CaAu2O4 in I41/a, at 300 K
functional: r²SCAN
lattice thermal conductivity (κl) along [100]: 11 W m⁻¹ K⁻¹
lattice thermal conductivity along [010]: 11 W m⁻¹ K⁻¹
lattice thermal conductivity along the c axis: 12 W m⁻¹ K⁻¹

Ba2Cu2HfS5 in C2/m
functional: r²SCAN
mass-specific isochoric heat capacity at 298 K: 0.314 J/g·K